Calculated properties

Calculations on MgLa in Cmcm, No. 63 (keeping the LaIn lattice) with MACE-MPA-0 (machine-learned potential) (remark: without LO-TO splitting) yield an ω_max(Γ) of 241 cm^-1.